crystal & space group & case & theory & remark & result \\
\hline
Al2O3 & - & Al primary knock-on atom (PKA), corundum structure, bonded to 6 O, 190-atom cell at 0 K, kicked about 3° off the line of one of its bonds, away from that neighbour, 14° from pointing at a bonded neighbour, 61° from the c axis, on a line that passes 0.5 Å from the O atom 1.9 Å ahead, one trajectory after a recoil of 29.7 eV & r2SCAN molecular dynamics & - & displacement of the primary knock-on atom from its lattice site at 37.24 fs 1.85 angstrom; displacement of the primary knock-on atom from its lattice site at 55.49 fs 1.80 angstrom; displacement of the primary knock-on atom from its lattice site at 81.74 fs 1.53 angstrom; displacement of the primary knock-on atom from its lattice site at 120.12 fs 0.50 angstrom; displacement of the primary knock-on atom from its lattice site at 181.27 fs 0.25 angstrom; displacement of the primary knock-on atom from its lattice site at 270.56 fs 0.06 angstrom \\
HfO2 & - & Hf primary knock-on atom (PKA), monoclinic baddeleyite structure, axes a < b < c, β = 99°, bonded to 7 O, 192-atom cell at 0 K, kicked along [1 0.27 -0.19], 39° from pointing at a bonded neighbour, on a line that passes 0.9 Å from the O atom 4.3 Å ahead, one trajectory after a recoil of 11.9 eV & r2SCAN molecular dynamics & may be off, as a trajectory didn't conserve energy well & displacement of the primary knock-on atom from its lattice site at 93.45 fs 1.62 angstrom; displacement of the primary knock-on atom from its lattice site at 138.45 fs 1.72 angstrom; displacement of the primary knock-on atom from its lattice site at 205.95 fs 1.49 angstrom; displacement of the primary knock-on atom from its lattice site at 310.94 fs 1.27 angstrom; displacement of the primary knock-on atom from its lattice site at 464.69 fs 1.38 angstrom; displacement of the primary knock-on atom from its lattice site at 693.43 fs 1.28 angstrom \\
Si3N4 & - & recoiling N atom, β-Si3N4 structure, off the threefold axes, bonded to 3 Si, 182-atom cell at 0 K, kicked about 3° off [11-20], 60° from pointing at a bonded neighbour, on a line that passes 1.4 Å from the N atom 2.5 Å ahead, one trajectory after a recoil of 24.8 eV & r2SCAN molecular dynamics & - & displacement of the primary knock-on atom from its lattice site at 2.43 fs 0.44 angstrom; displacement of the primary knock-on atom from its lattice site at 3.66 fs 0.65 angstrom; displacement of the primary knock-on atom from its lattice site at 5.58 fs 0.97 angstrom; displacement of the primary knock-on atom from its lattice site at 7.63 fs 1.28 angstrom; displacement of the primary knock-on atom from its lattice site at 11.4 fs 1.78 angstrom; displacement of the primary knock-on atom from its lattice site at 17.85 fs 2.49 angstrom \\
AlN & P6_3mc & N primary knock-on atom (PKA), wurtzite structure, bonded to 4 Al, 192-atom cell at 0 K, kicked about 3° off the line of one of its bonds, towards that neighbour, 3° from pointing at a bonded neighbour, 71° from the c axis, on a line that passes 0.1 Å from the Al atom 1.9 Å ahead, one trajectory after a recoil of 39.1 eV & r2SCAN molecular dynamics & - & displacement of the primary knock-on atom from its lattice site at 26.35 fs 1.01 angstrom; displacement of the primary knock-on atom from its lattice site at 40.26 fs 1.76 angstrom; displacement of the primary knock-on atom from its lattice site at 58.84 fs 1.29 angstrom; displacement of the primary knock-on atom from its lattice site at 87.05 fs 0.26 angstrom; displacement of the primary knock-on atom from its lattice site at 132.45 fs 0.53 angstrom; displacement of the primary knock-on atom from its lattice site at 194.77 fs 0.72 angstrom \\